DFT results

## Ta4C3Sb2 (P-3m1)
r2SCAN+rVV10 results
atomic volume: 15.7 Å³/atom

## Ta9Zn2 (P-1)
r²SCAN results
atomic volume: 17.4 Å³/atom

## Th2N (R-3m)
r²SCAN results
atomic volume: 23.6 Å³/atom

## Ca2TaO4F (Pnma)
HSE results
atomic volume: 14.8 Å³/atom

## Ta3Cs2IO12 (P4332)
r²SCAN results
atomic volume: 15.6 Å³/atom

## Th4Ba2LiCsN3F13 (Cmmm)
r2SCAN+rVV10 results
atomic volume: 15.6 Å³/atom

## Ca3CdS4 (Pm-3m)
r²SCAN results
atomic volume: 22.4 Å³/atom

## K3NaSn2O6 (C2/m)
r²SCAN results
atomic volume: 14.1 Å³/atom

## MgHf2O5 (Cmcm)
r²SCAN results
atomic volume: 13.2 Å³/atom

## AlGa2InO6 (Pna21)
r2SCAN+rVV10 results
atomic volume: 10.6 Å³/atom

## TlSbF6 (R-3)
r2SCAN+rVV10 results
atomic volume: 15.3 Å³/atom

## Cd2Ru3Ta2 (I4/mmm)
r²SCAN results
atomic volume: 16.8 Å³/atom

## TiTa4N5 (R-3m)
r²SCAN results
atomic volume: 10.5 Å³/atom

## CuAu11 (Cmcm)
r²SCAN results
atomic volume: 17.3 Å³/atom

## Ga3Sc6Au2AgO15 (Cm)
r²SCAN results
atomic volume: 12.3 Å³/atom

## Co5O8 (P-3m1)
r2SCAN+U+rVV10 results
atomic volume: 9.5 Å³/atom

## ZnMgSe2 (P-4m2)
r²SCAN results
atomic volume: 24.4 Å³/atom

## Co11Sc3B4 (P6/mmm)
r²SCAN results
atomic volume: 11.1 Å³/atom

## TlLiO2 (I41/amd)
r2SCAN+rVV10 results
atomic volume: 11.8 Å³/atom

## TiFe2Ba3O8 (P4/mmm)
r2SCAN+U results
atomic volume: 13.8 Å³/atom

## Al2Mg4Ca3SrLi2N8 (C2/m)
r²SCAN results
atomic volume: 12.5 Å³/atom

## Os3Ru3W2 (P-3m1)
GGA-PBEsol results
atomic volume: 14.1 Å³/atom

## K2CuV2O8 (P21)
r2SCAN+U results
atomic volume: 15.5 Å³/atom

## Ba2SrO3 (Pnma)
HSE results
atomic volume: 19.8 Å³/atom

## RhCsO2 (P63/mmc)
r²SCAN results
atomic volume: 14.8 Å³/atom

## Ni12VSi3 (Im-3m)
GGA-PBEsol results
atomic volume: 10.5 Å³/atom

## tellurium disulfide (TeS2) (P-3m1)
optB86b-vdW results
atomic volume: 24.3 Å³/atom

## Sr3CrO5 (P4/ncc)
r2SCAN+U results
atomic volume: 15.3 Å³/atom

## Ir5CoMg2B2 (P4/mbm)
r²SCAN results
atomic volume: 12.8 Å³/atom

## LaSbSe (P4/nmm)
r²SCAN results
atomic volume: 28.3 Å³/atom

## Zr3Tl2N2 (R-3m)
r²SCAN results
atomic volume: 17.4 Å³/atom

## gadolinium zirconate pyrochlore
HSE results
atomic volume: 13.4 Å³/atom